Compound; Space group; Case; Theory; Formation enthalpy [eV per atom]; lab value
Sr2H2Te; P-3m1; -; optB86b-vdW; -1.03; -
calcium terbium telluride Ca2Tb3Te6; C2/m, monoclinic; -; r²SCAN+rVV10; -1.76; -
Pt-In compound Pt2In3; P-3m1, trigonal; -; r²SCAN; -0.60; -
cesium lead selenide Cs6PbSe4; P63mc, hexagonal; -; r²SCAN+rVV10; -1.25; -
barium copper silicide BaCuSi; P63/mmc, hexagonal; -; rev-vdW-DF2; -0.31; -
ordered Mg0.75Hg0.25O; Pmn21, orthorhombic; -; HSE; -2.06; -
ordered CuInTe0.5S1.5; C2, monoclinic; -; HSE; -0.56; -
CrGeO4; I41md, tetragonal; -; r²SCAN; -1.98; -
aluminum vanadium oxide Al4V2O9; P-3c1, trigonal; -; r²SCAN+U; -3.07; -
titanium tin oxide TiSn2O4; P42/mbc, tetragonal; -; r²SCAN; -2.20; -
zinc hafnium oxide Zn3Hf2O7; Cmc21, orthorhombic; -; HSE; -2.48; -
NdThCo4; Pmmm; -; r²SCAN; -0.05; -
calcium zinc antimonide CaZn2Sb2; P-3m1, trigonal; -; r²SCAN; -0.57; -
Cr2Se3; P-31c; -; r²SCAN; -0.83; Cr2Se3 (γ): formation enthalpy -246.7 kJ/mol (298 K)
cubic scandium fluoride; -; -; r²SCAN; -4.27; formation enthalpy -1629.2 kJ/mol (298 K)
gadolinium iridium germanide GdIrGe; Pnma, orthorhombic; -; r²SCAN; -0.94; -
manganese boride Mn5B6; Cmmm, orthorhombic; -; r²SCAN; -0.42; -
cubic perovskite barium stannate; -; -; r²SCAN0; -2.47; -
barium molybdenum oxide Ba3Mo2O7; I4/mmm, tetragonal; -; PBE0; -2.51; -
ordered Ga0.5Al0.5Sb; R3m, rhombohedral; -; r²SCAN+rVV10; -0.22; -
Ca-Cu compound Ca2Cu7; R-3m, rhombohedral; -; r²SCAN; -0.11; -
SnHgAg2TeSe3; Cm, monoclinic; -; optB86b-vdW; -0.14; -
Zn2AgBO4; Pmn21, orthorhombic; NSP calculation; r²SCANh; -1.67; -
barium copper zirconium sulfide Ba2Cu2ZrS5; C2/m, monoclinic; -; r²SCAN; -1.68; -
vanadium germanide V5Ge3; P63/mcm, hexagonal; -; r²SCAN+rVV10; -0.40; V5Ge3 (tetragonal, I4/mcm): formation enthalpy -331.8 kJ/mol (298 K)
terbium lead nitride Tb2PbN; P63/mmc, hexagonal; -; r²SCAN; -1.28; -
gallium lead telluride Ga2PbTe; I-42d, tetragonal; -; HSE06+D3; -0.02; -
Sr5Si2N6; C2/c, monoclinic; -; r²SCAN; -1.20; -
yttrium gold selenide Y2AuSe; R-3m, rhombohedral; -; r²SCAN; -1.45; -
strontium yttrium scandium oxide SrYScO4; Pnma, orthorhombic; -; r²SCAN+rVV10; -3.69; -
lanthanum gold oxide La3AuO; Pnma, orthorhombic; -; r²SCAN; -1.59; -
NaSrHfTaO6; Pc; -; r²SCAN; -3.28; -